DFT results

According to GGA-PBE, SnPN3 in Amm2 has a calculated largest energy gap near the Fermi level of 1.348 eV and a calculated energy of the lowest unoccupied state relative to the highest occupied state of 1.348 eV.